Formula; Space group; System; Functional; Mean lattice constant a (of the host's cell) [Å]
silicon; Fd3̄m, #227; ordered alloy with lead at a site fraction x = 1/16 on the silicon sublattice, charge-neutral Si₁₅Pb cell with F4̄3m symmetry; RPBE; 5.591